DFT results

NiAgRuCu2Al5 in #8
functional: r²SCAN
remark: doubtful: the cell and its end members may not have kept one structure
NiAg2Cu2Al5–NiRu2Cu2Al5 mixing energy (Cm endmembers as reference): -9.984 meV atom⁻¹